DFT results

compound & case & method & length of the new H-Ge bond in the product [Å] \\
\hline
Cl-passivated Ge(111) & reaction GeH4(g) + Cl* → H* + GeH3Cl(g) (exchange with a surface group; the two bonds swap partners) at a surface Ge atom, A = 1.25 nm² per surface cell & r2SCAN+rVV10 & 1.53 \\